Formula  Symmetry  Theory  Result
HgAg₂GeS₄  Pc  the study of doping limits (r²SCAN+rVV10, against HSE06's band edges)  n-type doping limit below the conduction-band bottom 0.328 eV; p-type doping limit above the valence-band top 0.44 eV
ZnAg₂SiS₄  Pc  the study of doping limits (r²SCAN, against HSE06's band edges)  n-type doping limit below the conduction-band bottom 1.17 eV; p-type doping limit above the valence-band top 0.30 eV; higher doping limit 1.17 eV
orthorhombic As₂O₅  -  the study of doping limits (r²SCAN, against HSE06's band edges)  n-type doping limit below the conduction-band bottom -1.12 eV; p-type doping limit above the valence-band top 1.36 eV
SnZn₂GeAs₄  I4̄  the study of doping limits (r²SCAN, against HSE06's band edges)  n-type doping limit below the conduction-band bottom -0.13 eV; p-type doping limit above the valence-band top -0.28 eV; lower doping limit -0.28 eV
GaMg₂AgS₄  I4̄2m  the study of doping limits (r²SCAN, against HSE06's band edges)  n-type doping limit below the conduction-band bottom 0.84 eV; p-type doping limit above the valence-band top 0.83 eV; higher doping limit 0.84 eV
Ga2SbP  I-42d  the study of doping limits (r²SCAN, against HSE06's band edges)  n-type doping limit below the conduction-band bottom 0.07 eV; p-type doping limit above the valence-band top -0.76 eV
Al₂Cu₂TeS₃  C2  the study of doping limits (r²SCAN, against HSE06's band edges)  n-type doping limit below the conduction-band bottom 1.03 eV; p-type doping limit above the valence-band top 0.19 eV; lower doping limit 0.19 eV
ilmenite-type ZnSnO3  R-3  the study of doping limits (r²SCAN, against HSE06's band edges)  n-type doping limit below the conduction-band bottom -0.63 eV; p-type doping limit above the valence-band top 2.04 eV
Er2O2Se  P-3m1  the study of doping limits (r²SCAN, against HSE06's band edges)  n-type doping limit below the conduction-band bottom -0.57 eV; p-type doping limit above the valence-band top -0.56 eV
CuAu-ordered In₀.₅Al₀.₅As  -  the study of doping limits (r²SCAN+rVV10, against HSE06's band edges)  n-type doping limit below the conduction-band bottom -0.37 eV; p-type doping limit above the valence-band top -0.40 eV; lower doping limit -0.40 eV
Cu2MgSiSe3S  Cm  the study of doping limits (r²SCAN, against HSE06's band edges)  n-type doping limit below the conduction-band bottom 1.27 eV; p-type doping limit above the valence-band top 0.13 eV
Zn4Se3S  R3m  the study of doping limits (r²SCAN+rVV10, against HSE06's band edges)  n-type doping limit below the conduction-band bottom 0.02 eV; p-type doping limit above the valence-band top -0.55 eV; lower doping limit -0.55 eV